{"formula": "amorphous Al₂O₃ with 7.2 OH groups/nm²", "case": "O atom (bonded to C and Al, and to Al of the surface) of intact adsorbed AlMe2(OiPr), coverage 0.90 per nm²", "xc": "r2SCAN+rVV10", "remark": "one small patch, and a learned potential made the glass; the surface is metastable, as it has a lower form; a bond of the surface opens", "bond length O-C [Å]": 1.46, "bond length O-Al [Å]": 1.89, "bond length O-Al (to the surface) [Å]": 1.88, "height above the adsorbate-free surface's top heavy atom [Å]": 0.1}
{"formula": "α-cristobalite SiO2(101) with 4.9 single silanols per nm²", "case": "O atom (in C2H7HfO2; bonded to C and Hf; accepting an H bond from O; one of 2 alike) of the adsorbed product of the step O-Hf(OMe)3* → O-HfH(OMe)2* + H2C=O (earlier: Hf(OMe)4 monomer binds at O-H and loses OMe as MeOH), coverage 0.61 per nm²", "xc": "r2SCAN+rVV10", "remark": "the product may have lower forms", "bond length O-C [Å]": 1.43, "bond length O-Hf [Å]": 2.01, "hydrogen-bond length from H to its acceptor (accepted from O) [Å]": 1.73, "height above the adsorbate-free surface's top heavy atom [Å]": 1.3}
{"formula": "4H-SiC", "case": "(Oᵢ–As_Si) defect complex, 4H polytype, charge +1, C1 symmetry", "xc": "HSE06 at r2SCAN's lattice", "bond length O-C (at the defect) [Å]": 1.371}
{"formula": "bare Si(100) in the p(2×2) buckled-dimer reconstruction", "case": "O atom (bonded to C; 4.1 Å above the adsorbate-free surface's top heavy atom) of intact adsorbed Mo(CO)6, coverage 0.85 per nm²", "xc": "r2SCAN+rVV10", "remark": "at best metastable, as a reacted form is lower", "bond length O-C [Å]": 1.14}
{"formula": "fluorinated monoclinic HfO₂(-111) with a surface F density of 18.3 × 10¹⁴ cm⁻²", "case": "O atom (bonded to C, and to Hf of the surface) of intact adsorbed acetic acid, coverage 0.76 per nm²", "xc": "r2SCAN+rVV10", "remark": "the surface is metastable, as it has a lower form; a bond of the surface opens", "bond length O-C [Å]": 1.24, "bond length O-Hf (to the surface) [Å]": 2.16, "height above the adsorbate-free surface's top heavy atom [Å]": 0.0}
{"formula": "pristine Ru(0001)", "case": "O atom (in C4H10AlO; bonded to C and Al, and to Ru of the surface) of reacted AlMe2(OiPr) (split into C4H10AlO (on Ru) and CH3 (on Ru)), coverage 0.99 per nm²", "xc": "r2SCAN+rVV10", "remark": "other products may be lower", "bond length O-C [Å]": 1.43, "bond length O-Al [Å]": 1.80, "bond length O-Ru (to the surface) [Å]": 2.16, "height above the adsorbate-free surface's top heavy atom [Å]": 2.2}
{"formula": "bare (100) face of TiN", "case": "O atom (bonded to C) of intact adsorbed CO, coverage 0.86 per nm²", "xc": "r2SCAN+rVV10", "bond length O-C [Å]": 1.14, "height above the adsorbate-free surface's top heavy atom [Å]": 3.2}
{"formula": "clean C54 TiSi₂(001) surface", "case": "O atom (bonded to C, and to Ti of the surface) of intact adsorbed CO, coverage 0.64 per nm²", "xc": "r2SCAN+rVV10", "remark": "the thin slab distorts; the surface is metastable, as it has a lower form", "bond length O-C [Å]": 1.32, "bond length O-Ti (to the surface) [Å]": 1.96, "height above the adsorbate-free surface's top heavy atom [Å]": 1.9}